DFT results

With r2SCAN+rVV10 with HSE06 band edges, we obtain for P63/m Si3N4(10-10) on R-3m Sb2Te3(0001) a barrier height for holes going from the film to the substrate of -1.94 eV and a barrier height for electrons going from the substrate to the film of 3.63 eV.

Calculations on the a-Al<sub>0.8</sub>Nb<sub>0.2</sub>O<sub>1.7</sub>/GaN interface with dielectric-dependent PBE0 (remark: a learned potential made the glass) yield a calculated energy gap of the insulator of 6.67 eV.

Calculations on Pm-3m CoGa(110) on R3m InGaZnO4(11-20) with r2SCAN+rVV10 yield a shortest nearest-neighbour distance across the interface of 1.95 Å and an interface dipole potential of 0.410 eV.

With r2SCAN+rVV10 with HSE06 band edges, we obtain for Pnma SrCO3(100) on R-3m Ba3V2O8(0001), fit 2 a barrier height for holes going from the film to the substrate of -0.440 eV and a barrier height for electrons going from the substrate to the film of 0.620 eV.

Calculations on Fm-3m Al(100) on I4/mmm Sr2ZnN2(001) with r2SCAN+rVV10 (remark: this method failed a lab check: work of separation) yield a W<sub>sep</sub> of 0.966 J/m².

With r2SCAN+rVV10 with HSE06 band edges, we obtain for Pbcm CaNb2O4(010) on Fd-3m ZnGa2O4(111) a barrier height for holes going from the film to the substrate of 3.12 eV and a barrier height for electrons going from the substrate to the film of 0.789 eV.

With r2SCAN+rVV10, we obtain for Li(110) on Mo2C(101) (ζ-Fe2N structure) a W<sub>sep</sub> of 2.41 J/m², a W<sub>ad</sub> (capped at 2γ_metal) of 1.10 J/m², a Young's contact angle of 0 degrees and a metal–substrate distance of 1.59 Å.

Calculations on Fm-3m Xe(110) grown on Ia-3 Gd<sub>2</sub>O<sub>3</sub>(110) with r2SCAN+rVV10 with HSE06 band edges (remark: 4f levels left out) yield a barrier height for holes going from the film to the substrate of -2.41 eV and a barrier height for electrons going from the substrate to the film of -0.830 eV.

With r2SCAN with hybrid band edges, we obtain for amorphous Ta1O2.14N0.24 on 4H-SiC (remark: a learned potential made the glass) a hole tunneling barrier of 1.47 eV.

With r2SCAN+rVV10 with HSE06 band edges, we obtain for Fm-3m AgCl(111) grown on Fm-3m CaF<sub>2</sub>(111) a barrier height for holes going from the film to the substrate of 3.22 eV and a barrier height for electrons going from the substrate to the film of -3.92 eV.

With r2SCAN+rVV10 with HSE06 band edges, we obtain for Fm-3m NaBr(100) on Cmcm KCuO2(010) a barrier height for holes going from the film to the substrate of -1.90 eV and a barrier height for electrons going from the substrate to the film of 0.497 eV.

Calculations on Ni<sub>2</sub>Zr<sub>2</sub>Si<sub>3</sub> (space group Cmcm, orthorhombic) with r2SCAN yield a net magnetization of 0.00 μB/atom.

With r2SCAN+rVV10 with HSE06 band edges, we obtain for F-43m InSb(100) grown on P2<sub>1</sub>/c HfO<sub>2</sub>(11-1) a barrier height for holes going from the film to the substrate of 4.05 eV and a barrier height for electrons going from the substrate to the film of -1.53 eV.

Calculations on the F-43m GaP(110)/P4/nmm SrHCl(101) interface, coincidence cell 2 with r2SCAN+rVV10 yield a W<sub>sep</sub> of 0.604 J/m², a shortest nearest-neighbour distance across the interface of 1.67 Å and an interface dipole potential of 0.777 eV.

With r2SCAN+rVV10, we obtain for the Fm-3m DyH<sub>2</sub>(111)/C2/c Nb<sub>2</sub>O<sub>5</sub>(001) interface (remark: this method failed a lab check: work of separation) a W<sub>sep</sub> of 1.75 J/m².

With r2SCAN+rVV10 with HSE06 band edges, we obtain for the Fm-3m Pt(111)/P2<sub>1</sub>/m HfS<sub>3</sub>(001) contact (remark: this method failed a lab check: a barrier's change between two metals on one substrate) a φ<sub>Bn</sub> of 0.422 eV and a φ<sub>Bp</sub> of 1.52 eV.

With r2SCAN, we obtain for Hf<sub>5</sub>BN<sub>4</sub> (001) (space group I4/m, tetragonal) a surface energy σ of 1.75 J/m².

Calculations on CrSi on InGaP2(001) with r2SCAN with HSE06 band edges (remark: this method failed a lab check: a barrier's change between two contacts on one III–V crystal; this method failed a lab check: a barrier's change between two nitrides or other such compounds on Si or Ge) yield a φ<sub>Bn</sub> of 0.812 eV and a φ<sub>Bp</sub> of 0.921 eV.

Calculations on P63/m Nb3S4(10-10) on P-3m1 CaMg2N2(0001) with r2SCAN+rVV10 with HSE06 band edges (remark: this method failed a lab check: a barrier's change between two metals on one substrate) yield a φ<sub>Bn</sub> of 1.43 eV and a φ<sub>Bp</sub> of 1.87 eV.

Calculations on CuHfSi<sub>2</sub> (space group P4/nmm, tetragonal) with r2SCAN yield a K<sub>0</sub> of 143 GPa.

With r2SCAN+rVV10 with HSE06 band edges, we obtain for P-3m1 SrMg<sub>2</sub>Sb<sub>2</sub>(0001) grown on P-42<sub>1</sub>m BaSe<sub>3</sub>(100) a barrier height for holes going from the film to the substrate of 0.915 eV and a barrier height for electrons going from the substrate to the film of 0.352 eV.

With r2SCAN+rVV10, we obtain for the I4/mmm MoSi<sub>2</sub>(001)/C2/c Ta<sub>2</sub>O<sub>5</sub>(110) interface (remark: this method failed a lab check: work of separation) a W<sub>sep</sub> of 1.27 J/m².

With r2SCAN+rVV10, we obtain for the P-3m1 SiTe<sub>2</sub>(10-10)/F-43m ZnTe(110) interface (remark: this method failed a lab check: work of separation) a W<sub>sep</sub> of 0.158 J/m².

With r2SCAN+rVV10, we obtain for a MoSSe/MoTe<sub>2</sub> heterobilayer a binding energy E<sub>b</sub> of 17.3 meV/Å^2, a d<sub>int</sub> of 3.74 Å and an interface dipole energy of 0.0166 eV.

With derived from HSE06 and from an estimate of the branch point (r2SCAN), we obtain for orthorhombic zinc silicon nitride an E<sub>BP</sub> − E<sub>VBM</sub> (shifted) of 2.915 eV.

With r2SCAN+rVV10, we obtain for the Fm-3m KF(100)/I-42d SiO<sub>2</sub>(100) interface a shortest nearest-neighbour distance across the interface of 1.61 Å.

With r2SCAN, we obtain for Ba3V2O8 (space group R-3m) an enthalpy of formation of -3.15 eV atom⁻¹.

With HSE06 with r2SCAN's spin-orbit shift, we obtain for a CdCl<sub>2</sub>/PtSTe heterobilayer a calculated band gap of the bottom layer of 1.23 eV and a calculated band gap of the top layer of 5.39 eV.

With r2SCAN+rVV10 with HSE06 band edges, we obtain for R-3 MgTiO<sub>3</sub>(01-12) grown on R-3m SrCN<sub>2</sub>(01-12) a barrier height for holes going from the film to the substrate of -1.56 eV and a barrier height for electrons going from the substrate to the film of -0.704 eV.

Calculations on the interface between Tl(0001) and brookite-type TiO<sub>2</sub>(110) with r2SCAN+rVV10 yield a metal–substrate distance of 2.20 Å.

Calculations on the I4/mcm Zr<sub>2</sub>Ni(211)/Pm-3m LiTl(110) interface with r2SCAN+rVV10 yield a W<sub>sep</sub> of 2.11 J/m², a shortest nearest-neighbour distance across the interface of 2.55 Å and a work function of the film minus that of the substrate of 0.246 eV.

With r2SCAN+rVV10, we obtain for the R-3m Bi<sub>4</sub>Se<sub>3</sub>(0001)/Pm-3m NbIr<sub>3</sub>(111) interface a W<sub>sep</sub> of 1.91 J/m², a shortest nearest-neighbour distance across the interface of 2.68 Å and a work function of the film minus that of the substrate of -1.20 eV.